Si3C [P3m1] was studied in PBEsol+D3(BJ), where its average DOS within approximately ±0.4 eV of the Fermi level equals 0.233 states/eV per atom.
Within BLYP, W₂Si₃C₅ [R3m] is found to have an average DOS within approximately ±0.4 eV of the Fermi level of 0.292 states/eV per atom.
An arsenic-on-silicon substitution in nickel silicide (NiSi₂) [Fm-3m] (on 1 of 16 sublattice sites) was studied in DFT-PBE, where its average DOS within approximately ±0.4 eV of the Fermi level equals 0.293 states/eV per atom.
Within DFT-PBE, lanthanum aluminum iron oxide (La₄Al₃FeO₁₂) [Im-3m] (remark: doubtful) is found to have an average DOS within approximately ±0.4 eV of the Fermi level of 0.192 states/eV per atom and a spin polarisation in the vicinity of the Fermi level of -99.30 %.
A phosphorus-on-nitrogen substitution (next to 5 Ti and 1 Zr) in ordered Zr₀.₂₅Ti₀.₇₅N [Cmmm] (on 1 of 16 sublattice sites) was studied in rSCAN, where its average DOS within approximately ±0.4 eV of the Fermi level equals 0.420 states/eV per atom.
Within PBE+D3(BJ), Sn2Re2AsS7 [P3m1] (close pair) is found to have an average DOS within approximately ±0.4 eV of the Fermi level of 0.306 states/eV per atom and a pair interaction energy E_int (negative values indicate attraction) of 0.230 eV.
lanthanum bismuth iron oxide (LaBiFe₂O₆) [R3] was studied in vdW-DF-cx, where its average DOS within approximately ±0.4 eV of the Fermi level equals 0.441 states/eV per atom, its spin polarisation in the vicinity of the Fermi level equals -89.16 % and its maximum site-projected spin moment equals 3.477 μ_B.
Within DFT (LDA), Nb₂CN [Imm2] is found to have an average DOS within approximately ±0.4 eV of the Fermi level of 0.501 states/eV per atom.
Within r2SCAN+rVV10, a cadmium-on-iridium substitution in lanthanum iridium germanide (LaIrGe) [I4₁md] (on 1 of 10 sublattice sites) is found to have an average DOS within approximately ±0.4 eV of the Fermi level of 0.613 states/eV per atom.
ordered Si₁.₅Ge₀.₅C [Imm2] was studied in r2SCAN+rVV10, where its average DOS within approximately ±0.4 eV of the Fermi level equals 0.123 states/eV per atom.
Within rVV10, a neutral tungsten monovacancy in niobium tungsten selenide (NbWSe₄) [P-6m2] (24-atom supercell) is found to have an average DOS within approximately ±0.4 eV of the Fermi level of 0.749 states/eV per atom.
Within r2SCAN+rVV10, a phosphorus-on-sulfur substitution (next to 3 Nb) in NbWS₂Se₂ [P3m1] (on 1 of 8 sublattice sites) is found to have an average DOS within approximately ±0.4 eV of the Fermi level of 0.356 states/eV per atom.
A zinc-on-aluminum substitution (site 2 of 2) in intermetallic NbAl [Cmmm] (with 8.33% zinc) was studied in vdW-DF-C09, where its average DOS within approximately ±0.4 eV of the Fermi level equals 0.539 states/eV per atom.
Within vdW-DF-cx, a bismuth-on-niobium substitution in Z phase (NbCrN) (with 12.5% bismuth) is found to have an average DOS within approximately ±0.4 eV of the Fermi level of 0.441 states/eV per atom.
Within DFT-PBE, a platinum-on-palladium substitution (11-fold site) in palladium cadmium selenide (Pd₅CdSe) [P4/mmm] (with 20% platinum) is found to have an average DOS within approximately ±0.4 eV of the Fermi level of 0.375 states/eV per atom.
A bismuth-on-rhenium substitution in a sheet of molybdenum rhenium sulfide (MoReS₄) (+1.6% in-plane biaxial strain, 25% Bi doping) was studied in DFT-PBE, where its average DOS within approximately ±0.4 eV of the Fermi level equals 0.171 states/eV per atom.